Formula; Space group; Functional; Remark; Lowest optical phonon frequency at Γ (imaginary shown as negative) [cm⁻¹]
Ti4VPd3; #123; GGA-PBEsol; -; 67.26
Ba2Ag3Se2S2; #139; r2SCAN meta-GGA; -; -31.30
Pt8Ag; #162; EAM (force field); -; 63.51
Ti2Mo6Al; #12; GGA-PBEsol; -; 145.4
Zr2MoCu; #123; MACE-MPA-0 (machine-learned potential); -; 80.00
TiPd2Zn3; #99; MACE-MPA-0 (machine-learned potential); -; 81.65
Ti8Ta; #139; MACE-MPA-0 (machine-learned potential); doubtful: it relaxed to a cell whose proportions differ from the given one's by over 8%; 68.27
Ru3RhCo3; #160; GGA-PBEsol; -; 71.49
NaHClBr; #8; GGA-PBEsol; -; 73.92
MnRhCoSi; #216; GGA-PBEsol; -; 225.8
TiRhZn; #164; GGA-PBEsol; -; 104.9
Li2BaSrSb2; #164; PET-MAD-S 1.6+D3(BJ) (machine-learned potential); -; 73.66
SrMn2F6; #12; CHGNet 0.3.0 (machine-learned potential); not the ground state; 36.50
TaTe3; #11; PET-MAD-S 1.6+D3(BJ) (machine-learned potential); -; 40.24
SrPS4; #2; GGA-PBEsol; -; 43.74
Mg6Pd5Sn; #71; PET-OMAD-S (machine-learned potential); doubtful: it relaxed to a cell whose proportions differ from the given one's by over 8%; 70.93
Co2PdNi; I-4m2; EAM (force field); -; 157.2
La3Rh2PtSn3; #189; SevenNet-0 (machine-learned potential); -; 54.80
RuRh2Pd; #166; MACE-MPA-0 (machine-learned potential); -; 79.41
Ca2AgGaN; #11; GGA-PBEsol; -; 72.08
Al3PAs2; #5; MACE-MPA-0 (machine-learned potential); -; 105.0
La2Pd6Al; #164; GGA-PBEsol; -; 78.44
Fe2Pd6Au; #69; GGA-PBEsol; -; 96.48
Zr2Sn; I4/mmm; GGA-PBEsol; -; 158.4